Within r²SCAN, the Y₄C₇ (100) surface (P2₁/c, No. 14) (top layer C, then C (out of YC), Y (out of YC), C, 2 Y, C, C (out of YC), Y (out of YC) and 2 C) is found to have a specific surface energy of 1.29 J/m^2.

Within r2SCAN+U, the Y₃CoO₆ (110) surface (Cmc2₁, No. 36) (top layer O, then Y) is found to have a specific surface energy of 1.08 J/m^2.

The (101) surface of BaCu2S2 (I4/mmm) (ending in half a plane of Ba over Cu) was studied in r²SCAN, where its specific surface energy equals 0.56 J/m^2.

The (001) surface of YMg11Pd (C2/m) (ending in half a plane of MgPd over 2 Mg) was studied in r²SCAN, where its specific surface energy equals 0.92 J/m^2.